Simulation summary

When Cu7Ge2 (P-62m) is calculated with r2SCAN, the logarithmic average phonon frequency ω_log in r2SCAN is 13.2 meV and the λ⟨ω²⟩ (r2SCAN) is 78 meV².